Simulation summary

[PBEsol] Mo1 Sn2 [Fddd] (remark: without LO-TO splitting): maximum zone-center phonon frequency (no LO-TO splitting) = 243 cm^-1